First-principles data

[rev-vdW-DF2] alpha-cristobalite SiO2 (101) surface carrying 4.9 × 10¹⁴ single silanols/cm², band of the C-H stretch of CH2 bonded to C and N (the higher in wavenumber of 2 such; 7 modes per cell) at the reacting site after the step O-H* + Hf(NEt2)4 → O-Hf(NEt2)3* + HNEt2, A_cell = 1.6 nm² (remark: the product may have lower forms): bond length averaged over the stretching bonds = 1.108 Å
[r2SCAN+rVV10] pristine W(110), band of the antisymmetric Ru-C stretch of CH2 bonded to C and Ru (mixed with the skeletal bend at C bonded to three C and Ru; torsion of CH3 bonded to C; 2 modes per cell) at the reacting site after the step Ru(dmbd)(CO)3 → Ru(dmbd)(CO)2* + CO* (dmbd = 2,3-dimethylbutadiene), A_cell = 1.1 nm² (remark: the product may have lower forms): bond length averaged over the stretching bonds = 2.219 Å, interatomic force constant along the bond axis, from the Cartesian Hessian = 3.6 eV/Å², share of the assigned vibration in the band = 24 %